Q: What does hybrid DFT (HSE06) give for cubic LaCrF₆ (001) (No. 225) (8.4-Å-thick slab)?
A: The surface energy σ is 0.53 J m-2.

Q: What does PET-OMat-S (machine-learned potential) give for Sr substituting for W in WP2 (Cmc21) (1 in 12)?
A: The substitutional energy is 2.64 eV.

Task: estimate the hybrid DFT (HSE06) result for tetragonal CaMnAsH (100) (No. 129) (3.8-Å-thick slab).
Answer: calculated bandgap 0.00 eV

Q: What does hybrid DFT (HSE06) give for a film, in (010) orientation, of Mg₂PtAg₃O₆ (thickness ≈ 14 Å, indexed as {11-20} in the underlying hexagonal cell, Ba substituted for the outermost Mg)?
A: The vacuum work function is 3.13 eV.